Crystal & Space group & Functional & Result \\
\hline
Li1 P1 Sr1 & P63/mmc, no. 194 & r2SCAN shifted to the HSE06 gap & refractive index at 589 nm (across c) 2.86; refractive index at 589 nm (along c) 3.36 \\
H6 Na4 Os1 & R-3c, no. 167 & r2SCAN shifted to the HSE06 gap + SOC & refractive index at 589 nm (across c) 1.94; refractive index at 589 nm (along c) 1.96 \\
Cl6 Cr1 Rb1 Sr1 & P-31c, no. 163 & r2SCAN+U+rVV10 shifted to the HSE06 gap & refractive index at 589 nm (across c) 1.71; refractive index at 589 nm (along c) 1.69 \\
lithium chromate(V) (Li3CrO4) & Pc, no. 7 & r2SCAN+U shifted to the HSE06 gap & refractive index at 589 nm (along a) 1.94; refractive index at 589 nm (along b) 1.95; refractive index at 589 nm (perpendicular to the ab plane) 1.96 \\
palladium diphosphide (PdP2) & C2/c, no. 15 & r2SCAN shifted to the HSE06 gap & refractive index at 589 nm (nearly perpendicular to the bc plane) 3.47; refractive index at 589 nm (along b) 4.46; refractive index at 589 nm (at 5° from c) 4.87 \\
Cs1 F10 O6 Re3 & P-1, no. 2 & r2SCAN shifted to the HSE06 gap & refractive index at 589 nm (at 15° from a) 1.63; refractive index at 589 nm (at 6° from c) 1.76; refractive index at 589 nm (at 22° from b) 1.83 \\
vanadium oxydifluoride (VOF2) & Cc, no. 9 & r2SCAN+U shifted to the HSE06 gap & refractive index at 589 nm (at 36° from a) 1.68; refractive index at 589 nm (along b) 1.98; refractive index at 589 nm (at 37° from c) 2.07 \\
TlSr2RuO6 & C2/m & r2SCAN shifted to the HSE06 gap & refractive index at 589 nm (at 7° from a) 2.67; refractive index at 589 nm (at 29° from b) 2.72; refractive index at 589 nm (at 49° from c) 2.75 \\